DFT results

| compound | space group | case | functional | remark | result |
|---|---|---|---|---|---|
| OH-terminated α-cristobalite SiO2(101) bearing 4.9 single Si–OH groups per square nanometer | - | Ga atom (in CH4GaO; bonded to O and C, and to 2 O of the surface) of the adsorbed product of the step O-GaMe2* + H2O → O-GaMe(OH)* + CH4 (earlier: GaMe3 binds at O-H and loses Me as CH4), coverage 0.61 per nm² | PBEsol ΔSCF on r2SCAN+rVV10 geometries | not checked against measurements; the product may have lower forms | core-level Ga 2p3/2 binding-energy shift (relative to Ga bonded to 3 C in gaseous GaMe3) 0.41 eV |
| Al at the metal/ceramic-type coincidence boundary joining Cu(111) to the Si-terminated (111) face of 3C-SiC | - | one solute atom per 0.72 nm², matched at 13:9 surface cells, rotated by 13.9°, SiC strained by -1.4% and -1.4% | DFT (PBEsol) | not checked against measurements; an idealized interface, with no sites tried inside the SiC | segregation energy from a substitutional site in bulk Cu (negative if bound) (most stable site) 0.04 eV |
| Sc adatom on L12 Al3Sc(100) (Al/Sc-terminated) | - | ideal cut, lowest-energy termination | r2SCAN + transition-state theory with r2SCAN vibrations | this method missed its lab check on pure metals' adatoms; uses lower magnetic states in which it wasn't relaxed | log10 of the defect's own diffusion coefficient in cm²/s at 300 °C -5.5; log10 of the surface mass-transport diffusivity δD in cm³/s at 100 °C (stoichiometric crystal) -48.6; log10 of the surface mass-transport diffusivity δD in cm³/s at 300 °C (stoichiometric crystal) -34.8; log10 of the surface mass-transport diffusivity δD in cm³/s at 400 °C (stoichiometric crystal) -31.0 |
| oxygen vacancy with incorporated nitrogen near the interface between amorphous HfO2 and the amorphous In3GaZn2O8 beneath it | - | 0.5 Å into the amorphous In3GaZn2O8 from interface 2 | HSE06 hybrid DFT | one site in one model; this method missed its lab check | isotropic N-14 hyperfine coupling of the atom with the most spin (charge state 0) 28.4 MHz |
| hexagonal close-packed Ru | - | Mg substitutional | DFT (PBEsol) | this method missed its lab check | change in formation energy at a hydrostatic volume change of -1.5% 73 meV; change in formation energy at a hydrostatic volume change of +1.5% -81 meV; change in formation energy at -2% biaxial strain in the (001) plane 42 meV; change in formation energy at +2% biaxial strain in the (001) plane -92 meV; change in formation energy at -1% strain under uniaxial stress along [100] 6 meV; change in formation energy at +1% strain under uniaxial stress along [100] -16 meV |
| the reaction AlClI* → AlCl* + I* on Al-terminated Al3Ti(110) | - | - | RPBE//rev-vdW-DF2 | this method puts whole depositions too far uphill | reaction energy (each species adsorbed separately) 0.16 eV |
| triclinic ZrHfO4 | #2 | Al substituting for Zr, an ordered alloy | r2SCAN with HSE06 band edges + a polaron self-interaction correction | a charge may not be stable; this method missed its lab check on levels | zero phonon line (electron capture at charge 0) 4.18 eV; relaxation energy (electron capture at charge 0) 1.30 eV; mean phonon energy (electron capture at charge 0) 50 meV; lower bound on the Huang Rhys factor (electron capture at charge 0) 26.0; classical barrier to nonradiative capture (electron capture at charge 0) 1.60 eV; emission width at 300 K (electron capture at charge 0) 0.69 eV |
| orthorhombic Cu4Hf3Si4 | #71 | r2SCAN structure, axes a < b < c | LAK | - | ballistic conductance per area (across the (001) plane) 0.395 ×10¹⁵ S/m²; ballistic conductance per area (across the (100) plane) 0.371 ×10¹⁵ S/m²; ballistic conductance per area (across the (010) plane) 0.506 ×10¹⁵ S/m²; ballistic conductance per area (across the (110) plane) 0.412 ×10¹⁵ S/m²; ballistic conductance per area (across the (101) plane) 0.369 ×10¹⁵ S/m²; ballistic conductance per area (across the (011) plane) 0.485 ×10¹⁵ S/m² |
| bare Pt(111) | - | one impact of a neutral 4 eV Xe atom, incident at 45° from the normal, on a line that passes 1.84 Å from Pt at the top and 1.91 Å from Pt at the top, slab at 0 K | r2SCAN molecular dynamics | not checked against measurements; one trajectory, not a mean | number of the slab's bonds left broken 0.00 |
| aqueous cleavage of the Si-O bond of Si(CH2Cl)(OH)2-OSiH3 (a cluster model of a low-k film or a silane's monolayer) by HF | - | 3 further explicit waters, etchant at 1 mol/L, associative path | DLPNO-CCSD(T)/CBS//B3LYP-D4 plus ωB97M-V/SMD solvation | this method missed its lab check | Gibbs energy of the reactant complex relative to the separated reactants (25 °C) 26.1 kJ/mol; Gibbs energy of the first transition state relative to the separated reactants (Si-F forms and 2 H transfers, 25 °C) 65.7 kJ/mol; Gibbs energy of the first intermediate relative to the separated reactants (adduct, 25 °C) 58.3 kJ/mol; Gibbs energy of the second intermediate relative to the separated reactants (adduct, 25 °C) 49.6 kJ/mol; Gibbs energy of the product complex relative to the separated reactants (25 °C) 15.2 kJ/mol |
| bare, unpassivated (110) NiAl | - | surface Al atom (bonded to 6 Ni and 4 Al, and to Cl of the adsorbate; level with the adsorbate-free surface's top heavy atom; one of 2 alike) beside reacted SiH3Cl (split into SiH3 (on Ni) and Cl (on Al and Ni)), coverage 1.08 per nm² | PBEsol ΔSCF on r2SCAN+rVV10 geometries | its lab check passed, but had no case like this; other products may be lower | core-level Al 2p3/2 binding-energy shift (relative to the substrate's own line) 0.31 eV |
| interstitial N in a stack of monoclinic HfO2(010) sandwiched between Mo(110) electrodes | - | 1.4 Å from the electrode's outer plane at interface 1, 9.4×10¹³ per cm² | HSE06 hybrid DFT | one site in one model; only its sign was checked against measurements | shift of the electron barrier (positive if the effective work function rises) 0.10 eV |
| the gas-phase dissociation dmbd⁺ → CH3C(CH2)C(CH2)2⁺ + H | - | parent molecule: 2,3-dimethyl-1,3-butadiene | ωB97M-V//ωB97X-D3(BJ) | not checked against measurements | dissociation energy at 0 K 3.18 eV |
| Ge dangling-bond defect (three Si nearest neighbors) near the interface of SiO2 with (001)-oriented relaxed Si0.75Ge0.25 | - | 0.6 Å into the Si0.75Ge0.25 from interface 2 | TASK | one site in one model; one charge is only metastable; the same calculation in HSE06 failed its lab check on Si and SiC | transition level above valence band of Si0.75Ge0.25 (+1/0) -0.56 eV |
| B_Si at the (131) twin boundary in C54 TiSi2 | - | substituting for Si 1.1 Å from the boundary plane, one solute atom per 0.73 nm², with a the shortest axis and c the longest | r2SCAN meta-GGA | not checked against measurements | segregation energy from a substitutional site in bulk TiSi2 (negative if bound) -0.65 eV |
| amorphous In-Ga-Zn oxide (In:Ga:Zn = 3:1:2) | - | O atom (bonded to 3 In and 1 Zn at 1.94 to 2.24 Å), defect-free, quenched sample 6 | LAK on r2SCAN geometries | such values missed their lab check; a learned potential made the glass | quadrupole coupling C_Q of ¹⁷O 1.82 MHz |
| the gas-phase reaction LaCp2(SMe) → LaCp2 + SMe | - | - | CCSD(T)//PBE0-D3(BJ) | not checked against measurements; a large T1 diagnostic | bond dissociation enthalpy at 298 K 369.5 kJ/mol |
| two-atom system of uncharged C and Cd in free space | - | lowest electronic state found, the interaction energy over the bare nuclei's repulsion | scalar-relativistic r2SCAN | not checked against measurements | screening function (1 Å apart) 0.0108; screening function (1.1 Å apart) 0.00759; screening function (1.2 Å apart) 0.00527; screening function (1.3 Å apart) 0.00355; screening function (1.4 Å apart) 0.00228; screening function (1.5 Å apart) 0.00135 |
| tetragonal GeSi3 | #115 | Ag substituting for Si, an ordered alloy, on the 2g site with 2 Si + 2 Ge neighbours at a mean 2.38 Å | r2SCAN meta-GGA | this charge state isn't settled; may be far off, from a poor partition | Bader charge of the Ag atom (defect charge +1) -0.29 e |
| AlN in the NaCl (B1) structure containing 41.7% indium on the metal sites | - | stress-free, one quasi-random Al28In20N48 cell | r2SCAN+rVV10 | this method missed its lab check | energy relative to the wurtzite phase 537.2 meV per formula unit |
| the gas-phase reaction InH2(OMe) → InH + MeOH | - | - | CCSD(T)//PBE0-D3(BJ) | not checked against measurements | reaction enthalpy at 298 K 29.1 kJ/mol |
| a-InGaZnO4 cooled at a rate of 270 × 10¹² K/s | - | Ga atom (bonded to 4 O; 3.09 Å from the defect) at interstitial H (charge -1; as H on metal; nearest metals Ga at 1.7 Å, In at 2.0 Å, In at 2.7 Å, Ga at 3.1 Å and Ga at 3.1 Å) | HSE06 on r2SCAN geometries | such values missed their lab check; a learned potential made the glass; usually not the lowest form at this charge | quadrupole coupling C_Q of ⁷¹Ga 15.5 MHz |
| Sc,F-codoped polar orthorhombic ZrO2 (Pca2₁) with Sc on 12.5% of cation sites and F on 6.25% of anion sites | - | stress-free, one quasi-random Zr28Sc4O60F4 cell, uniform polarization reversal with the polar and spacer layers swapping roles | r2SCAN meta-GGA | the same calculation in r2SCAN+rVV10 missed its lab check; real films switch at far lower fields | intrinsic coercive field from the path's steepest slope (forward) 12.4 MV/cm; intrinsic coercive field from the path's steepest slope (backward) 5.8 MV/cm |
| bare monoclinic ZrO2(-111) | - | O atom (bonded to C, and to Zr of the surface; O-C 1.17 Å, O-surface Zr 2.44 Å; one of 2 alike) of intact adsorbed Mo(CO)6, coverage 0.75 per nm² | PBEsol ΔSCF on r2SCAN+rVV10 geometries | its lab check passed, but had no case like this | core-level O 1s binding energy (from the vacuum level of the adsorbate-free surface, calibrated to one measured line) 537.97 eV; core-level O 1s binding-energy shift (relative to the substrate's own line) 2.63 eV |